- magnesium at the coincidence-lattice interface of iridium (111) with the tantalum-terminated (0001) face of WC-type TaN, one solute atom per 1.02 nm², matched at 16:13 surface cells, rotated by 13.9°, TaN strained by 2.7% and 2.7%: r²SCAN (remark: not checked against measurements; an idealized interface, with no sites tried inside the TaN; the host has moments that may be an artifact; the conductor would break within itself first) free-surface segregation energy, solute on the TaN fracture surface, referenced to a substitutional site in bulk iridium (negative if bound) 0.00 eV